r²SCAN gives In1 Nb6 Ta1 (R-3m) a shear modulus G of 53 GPa and a Young modulus of 144 GPa.
r²SCAN predicts that Hf1 N4 Sc4 (C2/m) has a shear modulus G of 137 GPa and a Young modulus of 328 GPa.
GGA-PBEsol gives Cu1 Hf15 Ir16 La8 (P-4m2) a shear modulus G of 27 GPa and a Young modulus of 77 GPa.
r2SCAN+rVV10 predicts that Ge3 Nd2 Rh1 (Pmm2) has a shear modulus G of 42 GPa and a Young modulus of 110 GPa.